First-principles data

Within r2SCAN+rVV10, R-3m CaUO4(01-12) with a P-6m2 GaSe(0001) overlayer is found to have a work of separation of 0.424 J/m2, a shortest interatomic distance across the interface of 3.21 Å and an interface dipole Δ of -0.393 eV.
Within r2SCAN+rVV10, Fm-3m Au(100) on R-3m NaN3(01-12) (remark: this method failed a lab check: work of separation) is found to have a work of separation of 0.471 J/m2.
Within r2SCAN+rVV10, I4/mmm ZrAl3(001) with a R-3m PtTe(0001) overlayer is found to have a work of separation of 1.34 J/m2, a shortest interatomic distance across the interface of 2.74 Å and a junction contact potential of 0.506 eV.
the Ag(001)/Hf-ended SrHfO3(101) (orthorhombic perovskite structure) interface was studied in r2SCAN+rVV10 (remark: this method failed a lab check: a work of adhesion's change between two substrates), where its work of separation equals 1.17 J/m2, its work of adhesion (capped at twice the metal surface energy) equals 1.17 J/m2 and its Young–Dupré contact angle equals 95.7 degrees.
Within r2SCAN+rVV10, Im-3m Na(110) on R-3m Pt2Te3(0001) is found to have a work of separation of 0.870 J/m2, a shortest interatomic distance across the interface of 3.06 Å and a junction contact potential of -1.75 eV.
Within r2SCAN+rVV10, the Sb(0001)/CaSnO3(001) (orthorhombic perovskite structure) interface (remark: this method failed a lab check: a work of adhesion's change between two substrates) is found to have a work of separation of 0.430 J/m2, a work of adhesion (capped at twice the metal surface energy) of 0.430 J/m2 and a Young–Dupré contact angle of 64.5 degrees.
Within r2SCAN+rVV10, Fm-3m Au(111) with a Fd-3m Pd13Te3(111) overlayer is found to have a work of separation of 2.51 J/m2, a shortest interatomic distance across the interface of 2.65 Å and a junction contact potential of -0.461 eV.
Within r2SCAN+rVV10, R-3m CsICl2(01-12) with a P63/mmc C(0001) overlayer, coincidence cell 3 (remark: this method failed a lab check: work of separation) is found to have a work of separation of 0.166 J/m2.
the Ni(111)/MoN(10−11) (δ-MoN structure) interface was studied in r2SCAN+rVV10, where its work of separation equals 3.51 J/m2, its work of adhesion (capped at twice the metal surface energy) equals 3.51 J/m2, its Young–Dupré contact angle equals 65.1 degrees and its interfacial distance equals 1.70 Å.
P63/mmc MoSe2(0001) with a P-3m1 SnSe2(0001) overlayer was studied in r2SCAN+rVV10, where its work of separation equals 0.274 J/m2, its shortest interatomic distance across the interface equals 3.60 Å and its interface dipole Δ equals 0.171 eV.
Within r2SCAN+rVV10, P-3m1 SrMg2Sb2(0001) on P-62m SrP(10-10) is found to have a work of separation of 1.06 J/m2, a shortest interatomic distance across the interface of 2.52 Å and an interface dipole Δ of 0.478 eV.
Pnma SnS(100) with a Fm-3m HfC(100) overlayer was studied in r2SCAN+rVV10 (remark: this method failed a lab check: work of separation), where its work of separation equals 0.611 J/m2.
Within r2SCAN+rVV10, I4/mcm CuAl2(101) with a Fm-3m Au(111) overlayer, coincidence cell 4 is found to have a work of separation of 2.70 J/m2, a shortest interatomic distance across the interface of 2.45 Å and a junction contact potential of 0.483 eV.
Within r2SCAN+rVV10, Fd-3m ZnGa2O4(110) with a Fddd Ag2SO4(011) overlayer is found to have a work of separation of 1.11 J/m2, a shortest interatomic distance across the interface of 2.08 Å and an interface dipole Δ of -0.312 eV.
Cmcm CaSO4(001) on Fd-3m Si(110), fit 2 was studied in r2SCAN+rVV10, where its work of separation equals 0.241 J/m2, its shortest interatomic distance across the interface equals 1.85 Å and its interface dipole Δ equals -0.866 eV.
Within r2SCAN+rVV10, P6/mmm Li3N(10-10) with a P21/m Zn3Mo2O9(001) overlayer is found to have a work of separation of 1.64 J/m2, a shortest interatomic distance across the interface of 1.84 Å and an interface dipole Δ of 1.40 eV.
Within r2SCAN+rVV10, P21/m Ta2Se3(10-1) on P-4m2 InGaP2(100) [zincblende (110)] (remark: this method failed a lab check: work of separation) is found to have a work of separation of 0.383 J/m2.
P4/mbm RbAlF4(100) on P-3m1 MgAl2C2(10-11) was studied in r2SCAN+rVV10, where its work of separation equals 0.664 J/m2, its shortest interatomic distance across the interface equals 1.83 Å and its interface dipole Δ equals -0.896 eV.
V(110) on Nb2C(01−12) (anti-CdI2 structure) was studied in r2SCAN+rVV10, where its work of separation equals 4.25 J/m2, its work of adhesion (capped at twice the metal surface energy) equals 4.25 J/m2, its Young–Dupré contact angle equals 63.0 degrees and its interfacial distance equals 1.68 Å.
I41/amd TiO2(112) on P2/c Lu2WO6(100), fit 2 was studied in r2SCAN+rVV10, where its work of separation equals 1.28 J/m2, its shortest interatomic distance across the interface equals 1.82 Å and its interface dipole Δ equals 0.964 eV.
Within r2SCAN+rVV10, Fm-3m LaSb(100) on P41212 Ti5Si4(001) is found to have a work of separation of 1.71 J/m2, a shortest interatomic distance across the interface of 2.63 Å and a junction contact potential of 0.381 eV.
P-3m1 BaMg2P2(0001) with a P63mc CdSe(0001)A overlayer was studied in r2SCAN+rVV10, where its work of separation equals 1.12 J/m2, its shortest interatomic distance across the interface equals 2.65 Å and its interface dipole Δ equals 0.901 eV.
P42/nmc HfO2(100) with a P-62m TaN(10-11) overlayer was studied in r2SCAN+rVV10 (remark: this method failed a lab check: work of separation), where its work of separation equals 1.90 J/m2.
I-42d CuAlSe2(101) with a R-3m NaScO2(0001) overlayer was studied in r2SCAN+rVV10, where its work of separation equals 0.283 J/m2, its shortest interatomic distance across the interface equals 2.94 Å and its interface dipole Δ equals -2.00 eV.